First-principles data

crystal, system, method, remark, "lattice relaxation energy in charge state 0, starting from the relaxed structure of charge state -1 [eV]"
aluminum nitride, "O_i defect, net spin 0 μB at charge 0 and 1 μB at charge -1", r2SCAN, one charge is never the lowest (negative U); such values missed their lab check, 2.34